DFT results

| Formula | Space group | System | Theory | Remark | Result | lab value |
|---|---|---|---|---|---|---|
| Li2Zn2GaSb | Pm | -3.6% biaxial strain in the (001) plane, other dimensions held | PBE | - | DOS near EF (about ±0.4 eV) 0.154 states/eV per atom; strain energy per atom 21.16 meV per atom; mean in-plane stress (negative in compression) -5.533 GPa | - |
| WHfV2O8 | Cmmm, No. 65 | ferromagnetic | vdW-DF | - | DOS near EF (about ±0.4 eV) 0.467 states/eV per atom; spin polarization P close to the Fermi level 77.78 %; maximum site-projected spin moment 1.481 Bohr magnetons | - |
| Ir5Ni3Ge4 | Pmm2, No. 25 | P = 4 GPa | PBEsol | - | DOS near EF (about ±0.4 eV) 0.568 states/eV per atom | - |
| Hf4Zr3N7 | R-3m, No. 166 | +1% axial strain in the [0001] direction | r2SCAN | - | DOS near EF (about ±0.4 eV) 0.291 states/eV per atom | - |
| Nb7WCN5 | Amm2 | - | r2SCAN | - | DOS near EF (about ±0.4 eV) 0.396 states/eV per atom | - |
| PtSn3P2 | P1 | - | PBE | - | DOS near EF (about ±0.4 eV) 0.167 states/eV per atom | - |
| Mn2FePt9 | P4/mmm, No. 123 | - | PBEsol | - | DOS near EF (about ±0.4 eV) 0.839 states/eV per atom; spin polarization P close to the Fermi level 3.05 %; maximum site-projected spin moment 3.785 Bohr magnetons | - |
| PbSiGe2 | Cm | - | PBE | - | DOS near EF (about ±0.4 eV) 0.181 states/eV per atom | - |
| manganese telluride | Fm-3m, No. 225 | antiferromagnetic order between adjacent (001) planes | TPSS | - | DOS near EF (about ±0.4 eV) 0.555 states/eV per atom; maximum site-projected spin moment 4.030 Bohr magnetons | MnTe (NiAs type, P63/mmc): ordered moment 5 μB (for Mn) |
| LiPdGaF6 | P-31c, No. 163 | - | SCAN | - | DOS near EF (about ±0.4 eV) 0.565 states/eV per atom | - |
| La2C3 | I-43d | -0.5% uniaxial strain along [111] | PBE | doubtful: the cells may differ in a second way, such as a distortion that only some of them made, so their differences needn't come from the stated change | DOS near EF (about ±0.4 eV) 0.612 states/eV per atom; strain energy per atom -1.430 meV per atom; σ (uniaxial, tension positive) 0.178 GPa | - |
| SnGeSb4Te8 | P2/m, No. 10 | - | rSCAN | - | DOS near EF (about ±0.4 eV) 0.389 states/eV per atom | - |
| Hf2ZrCN2 | C2, No. 5 | atomic ordering with Imm2 symmetry | PBE | - | DOS near EF (about ±0.4 eV) 0.261 states/eV per atom; relative energy vs. C2 ordering 0.444 meV per atom | - |
| HfTiV2O8 | Cmm2, No. 35 | +1.2% axial strain in the [100] direction | PBE | - | DOS near EF (about ±0.4 eV) 0.367 states/eV per atom; maximum site-projected spin moment 1.154 Bohr magnetons; strain energy per atom 1.545 meV per atom; σ (uniaxial, tension positive) 3.842 GPa | - |
| InAuO | Cmme | - | LDA | - | DOS near EF (about ±0.4 eV) 0.144 states/eV per atom | - |
| Hf3ZrN4 | C2/c | - | PBE+SOC | - | DOS near EF (about ±0.4 eV) 0.285 states/eV per atom | - |
| HfZr2N3 | C2/m | - | PBEsol | - | DOS near EF (about ±0.4 eV) 0.321 states/eV per atom | - |
| Ag2CdIn2S5 | P3m1 | - | LDA | doubtful | DOS near EF (about ±0.4 eV) 0.385 states/eV per atom | - |
| Zr2TiN3 | P2/m, No. 10 | - | rSCAN | - | DOS near EF (about ±0.4 eV) 0.390 states/eV per atom | - |
| NbVW2S4Se4 | P-6m2, No. 187 | - | LDA | - | DOS near EF (about ±0.4 eV) 0.429 states/eV per atom; maximum site-projected spin moment 0.000 Bohr magnetons | - |
| Sr3Zr2NbO9 | P-3m1, No. 164 | +2.25% strain along [11-20], no Poisson relaxation | PBE | doubtful | DOS near EF (about ±0.4 eV) 0.203 states/eV per atom | - |
| Cu15Al4 | P4/mmm | -1% biaxial strain in the (001) plane | PBE | - | DOS near EF (about ±0.4 eV) 0.314 states/eV per atom; strain energy per atom 1.178 meV per atom; mean in-plane stress (negative in compression) -1.540 GPa | - |
| NaYIr5Ag5 | Cmm2, No. 35 | P = 9 GPa | r2SCAN+SOC | - | DOS near EF (about ±0.4 eV) 0.568 states/eV per atom | - |
| ZrTa5C6 | P-3m1, No. 164 | -1% axial strain in the [11-20] direction | r2SCAN | - | DOS near EF (about ±0.4 eV) 0.283 states/eV per atom; strain energy per atom 1.864 meV per atom; σ (uniaxial, tension positive) -5.256 GPa | - |
| TiW3O8 | P2/m, No. 10 | - | revTPSS | - | DOS near EF (about ±0.4 eV) 0.423 states/eV per atom | - |
| LiSb3Se8 | P2_1/c, No. 14 | P = 3 GPa | r2SCAN+D3(BJ) | - | DOS near EF (about ±0.4 eV) 0.296 states/eV per atom | - |
| Ag2CuAl9 | P4/mmm, No. 123 | - | PBEsol | - | DOS near EF (about ±0.4 eV) 0.364 states/eV per atom | - |
| Mn2SSe | R-3m, No. 166 | ferromagnetic | r2SCAN | - | DOS near EF (about ±0.4 eV) 0.229 states/eV per atom; spin polarization P close to the Fermi level 17.19 %; maximum site-projected spin moment 4.366 Bohr magnetons | - |
| Pt4Pd3NiSi8 | Pm | +2% biaxial strain in the (001) plane | r2SCAN | - | DOS near EF (about ±0.4 eV) 0.271 states/eV per atom; mean in-plane stress (negative in compression) 5.545 GPa | - |
| HfMoGe2 | Immm, No. 71 | - | WC | - | DOS near EF (about ±0.4 eV) 0.517 states/eV per atom | - |
| ZrSi5C3Ge3 | P3m1 | - | r2SCAN | - | DOS near EF (about ±0.4 eV) 0.217 states/eV per atom | - |
| Sn2Si4C3Ge3 | P3m1, No. 156 | - | r2SCAN | - | DOS near EF (about ±0.4 eV) 0.154 states/eV per atom | - |